DFT results

- an SnS-type monolayer of GeS, at +2% strain along the zigzag axis with the other axis held, relaxed from a polar start: DFT (PBEsol) (remark: not checked against measurements) a_armchair 4.031 Å, lattice period along the zigzag axis 3.811 Å, distance between the top and bottom atomic planes 2.41 Å, off-centre shift of the cations in the armchair direction 0.357 Å, in-plane electric polarisation (P_2D) 350 pC/m, metal-ion effective charge averaged over its polar off-centering 4.7 e
- single-layer SnSe with the SnS-type structure, under +4% biaxial strain, relaxed from a polar initial structure: DFT (PBEsol) (remark: not checked against measurements) a_armchair 4.406 Å, lattice period along the zigzag axis 4.407 Å, distance between the top and bottom atomic planes 2.68 Å, off-centre shift of the cations in the armchair direction 0.302 Å, in-plane electric polarisation (P_2D) 227 pC/m, metal-ion effective charge averaged over its polar off-centering 4.6 e